Simulation summary

1. low-density amorphous InGaZnO4 (5.24 g/cm³), Zn atom (bonded to 4 O at 1.90 to 2.07 Å), non-defective cell, melt-quench realization 4: r2SCAN meta-GGA (remark: such values missed their lab check; a learned potential made the glass) ⁶⁷Zn C_Q 16.1 MHz, quadrupole asymmetry parameter η 0.33